| Formula | Method | Remark | n-SBH [eV] | p-SBH [eV] |
|---|---|---|---|---|
| tetragonal W₅Si₃(100) deposited on pyroxene-type BiGaO₃(100) | r2SCAN+rVV10 with HSE06 band edges | this method failed a lab check: a barrier's change between two metals on one substrate | 0.51 | 2.44 |
| tetragonal Mn₃Ga(001) deposited on cubic AlP(100) | r2SCAN+rVV10 with HSE06 band edges | this method failed a lab check: a barrier's change between two metals on one substrate | 0.91 | 1.36 |